| Compound | Space group | Case | Functional | Result |
|---|---|---|---|---|
| trigonal SnHfS2Te2 | No. 156 | Cl_Te (site 4 of 4), 1 out of 12 | r2SCAN+D3(BJ) | density of states within about 0.4 eV of the Fermi level 0.289 states/eV per atom |
| orthorhombic Cu2LiKCl4 | No. 23 | (1 0 0) facet, d_slab = 12.7 Å | r2SCAN | ionization potential 5.69 eV |